Computed values

At the r²SCAN level, Co6PtRh (Fm-3m) shows a growth of the moments for 1% more volume of 0.38 %.